Q: What does HSE give for threefold-coordinated oxygen vacancy adjacent to Sc in polar HfO₂ at Δμ(O) = −3 eV?
A: The depth of the first electron is 2.11 eV, the relaxation energy of the first electron is 1.13 eV and the binding energy is 0.928 eV.